DFT results

Q: What does r2SCAN meta-GGA give for orthorhombic Cd1 Hg1 Se1 Te1 (Pmm2) (+1.8% shear, axes [001] and [010])?
A: The average nearest-neighbor distance is 2.722 Å, the shortest Cd–X distance (X in the first shell) is 2.681 Å and the maximum distance from Cd to its first-shell neighbors is 2.821 Å.

Task: estimate the DFT (PBE) result for α-quartz GeO2 (+1.5% (11-20) biaxial strain, out-of-plane dimension fixed).
Answer: average nearest-neighbor distance 1.768 Å, shortest Ge–X distance (X in the first shell) 1.768 Å and maximum distance from Ge to its first-shell neighbors 1.773 Å

Task: estimate the r2SCAN meta-GGA result for a sheet of NbSe2 (+1% biaxial strain in its plane).
Answer: average nearest-neighbor distance 2.615 Å, out-of-plane distance between the outermost atoms 3.298 Å, shortest Se–X distance (X in the first shell) 2.615 Å and maximum distance from Se to its first-shell neighbors 2.615 Å

Q: What does DFT (PBEsol) give for cubic lithium strontium titanium hydride (LiSrTiH6) (F-43m) (uniaxially strained by -3% along [111], zero transverse strain)?
A: The average nearest-neighbor distance is 1.928 Å, the shortest Li–X distance (X in the first shell) is 1.878 Å and the maximum distance from Li to its first-shell neighbors is 1.943 Å.

Task: estimate the DFT (PBE) result for Sr3Ti2SnO9 (P4/mmm) (+2.4% uniaxial strain along [100], other dimensions held).
Answer: average nearest-neighbor distance 2.149 Å, shortest O–X distance (X in the first shell) 1.940 Å and maximum distance from O to its first-shell neighbors 2.093 Å

Task: estimate the r2SCAN meta-GGA result for Zr2CSn MAX phase (uniaxially strained by +1.6% along [11-20], zero transverse strain).
Answer: average nearest-neighbor distance 2.514 Å, shortest Zr–X distance (X in the first shell) 2.313 Å and maximum distance from Zr to its first-shell neighbors 2.332 Å

Task: estimate the DFT (PBEsol) result for WMoN2 (Pmm2) (+2.25% shear strain between [010] and [100]).
Answer: average nearest-neighbor distance 2.148 Å, shortest W–X distance (X in the first shell) 2.142 Å and maximum distance from W to its first-shell neighbors 2.196 Å

Task: estimate the DFT (PBEsol) result for hexagonal intermetallic VMnFe4 (P6_3mc) (constrained to the TaMnFe4 lattice) (remark: doubtful).
Answer: average nearest-neighbor distance 2.418 Å and average distance from the V site to its 16 nearest neighbors 2.755 Å

Q: What does DFT (PBE) give for tetragonal copper platinum oxide (CuPt2O3) (I4/mmm) (constrained to the CuNi2O3 lattice)?
A: The average nearest-neighbor distance is 2.036 Å and the average distance from the Pt site to its 6 nearest neighbors is 2.100 Å.

Task: estimate the DFT (PBEsol) result for In3GaAs4 (P-43m) (on the lattice of In3GaP4).
Answer: average nearest-neighbor distance 2.443 Å and average distance from the As site to its 4 nearest neighbors 2.499 Å

Task: estimate the DFT (PBEsol) result for PbFCl-type SrFCl (uniaxially strained by +3% along [100], zero transverse strain).
Answer: average nearest-neighbor distance 2.672 Å, shortest Cl–X distance (X in the first shell) 3.073 Å and maximum distance from Cl to its first-shell neighbors 3.553 Å

Q: What does r2SCAN meta-GGA give for LiAc4HgGe2 (R-3m) (+3% uniaxial strain along [0001], other dimensions held)?
A: The average nearest-neighbor distance is 3.379 Å, the shortest Ac–X distance (X in the first shell) is 3.337 Å and the maximum distance from Ac to its first-shell neighbors is 3.991 Å.